Simulation summary

1. monoclinic In4Se3S [P2/m]: rVV10 bulk modulus 28 GPa
2. orthorhombic Ti2WMoS8 [Pmm2], Vac_{S}⁰ (next to 2 Mo and 1 Ti), 24-site supercell: HSEsol density of states within about 0.4 eV of the Fermi level 0.226 states/eV per atom
3. orthorhombic USSe [Pnma]: r²SCAN largest spin moment on one atom 1.926 μB
4. L12 TiRh3(111) surface, 6.6-Å-thick slab: HSEsol work function 4.8 eV
5. monoclinic BaScAuSe3(010) surface [P21/m], 4.1-Å-thick slab: TASK ionization potential 5.4 eV
6. orthorhombic CaLa3Te4 [Cmmm], Ca_{La}⁰ (site 1 of 2), 32-site supercell: vdW-DF3-opt1 density of states within about 0.4 eV of the Fermi level 0.526 states/eV per atom
7. MgRu2Ge2 [I4/mmm], Os substituting for Ru, 1 in 10: r²SCAN lattice constant a 4.213 Å, lattice constant c 9.553 Å, mean distance from the doped site to its 4 nearest neighbours 2.422 Å, change in volume per atom 0.120 %
8. monoclinic Zn2Ge3O8(100) surface [C2/m], 9.6-Å-thick slab: r²SCAN surface energy 0.6 J/m²
9. awaruite (Ni3Fe), Bi_{Ni}, substitution level 1/24: OFR2 (remark: doubtful: it includes the strain energy of another functional's geometry) substitution energy 2.4 eV
10. trigonal Hf4TiS4Se6 [P3m1], Se_{i}⁰, 45-site supercell: rVV10 density of states within about 0.4 eV of the Fermi level 0.167 states/eV per atom
11. TeSeO4 [Pmc21]: mTASK onset of strong absorption (10 per μm) 5.160 eV, reflectance at 589 nm 10.59 %, refractive index at 589 nm 1.965, extinction coefficient at 589 nm 0.000, refractive index at 193 nm 2.290, extinction coefficient at 193 nm 0.971
12. orthorhombic TiNbO4 [Pmma]: HSE net moment 0.2 μB per atom
13. T′-La438, As_{O} (site 1 of 3), substitution level 1/16: GGA-PBEsol (remark: doubtful: the cells may differ in a second way, such as a distortion that only some of them made, so their differences needn't come from the stated change) density of states within about 0.4 eV of the Fermi level 0.421 states/eV per atom, spin polarisation near the Fermi level -25.50 %, net spin moment of the cell 1.796 μB, largest spin moment on one atom 0.758 μB
14. trigonal Mg2Pd3Sb [P-3m1]: r²SCAN density of states within about 0.2 eV of the Fermi level 0.337 states/eV per atom
15. MgCdZn4Te6 [P3m1], neutral Cd vacancy, 48-atom cell: HSE computed widest gap near the Fermi level 1.735 eV, computed gap between filled and empty levels 0.000 eV
16. trigonal RuIr2Co2 [P-3m1]: SevenNet-l3i5 (machine-learned potential) (remark: without LO-TO splitting) top optical phonon 332 cm⁻¹
17. tetragonal RuNi8 [I4/mmm]: GGA-PBEsol transverse speed of sound in a polycrystal 3.342 km/s, elastic Debye temperature 503.1 K
18. orthorhombic W3MoN4(010) surface [Pmn21], 11.4-Å-thick slab: PET-OMat-S (machine-learned potential) surface energy 1.7 J/m²
19. CdGa5Al5O16 [Cm], Ge substituting for Ga (site 3 of 4), 1 in 5: r²SCAN substitution energy 2.9 eV
20. triclinic GaSeS [P1]: LDA computed widest gap near the Fermi level 0.650 eV, computed gap between filled and empty levels 0.650 eV
21. KAg2VO4 [I-42m], (100) surface, 11.6 Å film: HISS electron affinity 3.3 eV
22. orthorhombic MgBe5NiO8 [Immm]: r²SCAN energy of formation -2.2 eV per atom
23. monoclinic BaSrSi4 [P2/m]: r²SCAN transverse speed of sound in a polycrystal 3.327 km/s, elastic Debye temperature 376.7 K
24. α-Sn [Fd-3m], Y substituting for Sn, 1 in 32: vdW-DF-cx (remark: doubtful) substitution energy 0.9 eV